With r2SCAN+rVV10, we obtain for the reaction O-H* + HfCp(NMe2)3 → O-Hf(NMe2)3* + CpH (first ligand exchange) on low-cristobalite SiO<sub>2</sub>(101) with 4.9 single silanol groups per square nanometre (cell cross-section 1.63 nm² parallel to the surface) (remark: not checked against measurements; includes a rearrangement after desorption; other bonds change too) a desorption energy of the volatile product of -0.61 eV. Calculations on the reaction SiH4(g) + Cl* → H* + SiH3Cl(g) (exchange with a surface group; the two bonds swap partners) at a surface Ge atom next to Si on Cl/Si(001)-(2×1) (cell cross-section 2.36 nm² parallel to the surface) with r2SCAN+rVV10 (remark: not checked against measurements; includes a rearrangement after desorption; other bonds change too) yield a desorption energy of the volatile product of -0.10 eV. With HSE06-D3(BJ)//r2SCAN+rVV10, we obtain for the etch step (*Si)SiF3 + HCl(g) → *SiH + SiClF3(g) (HCl breaking the last Si-Si back bond; once the site has reacted with 2 HF) on Si(111) with one H on each top Si atom (simulation cell with a 1.15 nm² cross-section parallel to the surface) (remark: not checked against measurements; a better way to the gas may need less; other bonds change too; the product probably lies well above its usual form) an energy to desorb the gaseous product of 0.32 eV. Calculations on the etch step *OH + *OH → *O + H2O(g) (H2O forming from OH and a neighbouring OH; once the site has reacted with 2 HCl) on clean surface of amorphous HfO<sub>2</sub> (simulation cell with a 1.19 nm² cross-section parallel to the surface) with rev-vdW-DF2//r2SCAN+rVV10 (remark: not checked against measurements; a better way to the gas may need less; one patch of a glass that a learned potential made) yield an energy to desorb the gaseous product of 1.15 eV. Calculations on the reaction N-H* + Ti(NMe2)4 → N-Ti(NMe2)3* + HNMe2 (first ligand exchange) on β-Si<sub>3</sub>N<sub>4</sub> (0001) surface with NH<sub>2</sub> and NH densities of 6.0 and 6.0 nm⁻², respectively (cell cross-section 1.50 nm² parallel to the surface) with r2SCAN+rVV10 (remark: not checked against measurements; includes a rearrangement after desorption) yield a desorption energy of the volatile product of -0.16 eV. With RPBE//r2SCAN+rVV10, we obtain for the ligand transfer F* + BCl3 → Cl* + BFCl2, which hands Cl to a top Zr atom (originally bonded to 5 F and 3 O) on fluorinated (-111) facet of m-ZrO<sub>2</sub> carrying 18.0 F per square nanometre (simulation cell with a 1.33 nm² cross-section parallel to the surface) (remark: not checked against measurements; includes a rearrangement after desorption; the starting site has a lower form; the surface is metastable, as it has a lower form) an energy to desorb the gaseous product of -1.46 eV. With rev-vdW-DF2//r2SCAN+rVV10, we obtain for the etch step *IrO + *O → IrO2(g) (the Ir is an adatom, and takes O from the terrace) on Ir(111) with 1.0 O per nm² on its terrace (1.02 nm² cell) (remark: not checked against measurements; a structure isn't fully relaxed; the open-shell product is less sure) a product desorption energy from the most stable adsorption geometry found of 3.99 eV.